First-principles data

| compound | system | theory | remark | surface energy [J/m²] |
|---|---|---|---|---|
| chalcopyrite ZnSiP2 | (110)-oriented surface, thickness t = 5.7 Å | PW91 | doubtful: it includes the strain energy of another functional's geometry | 0.9 |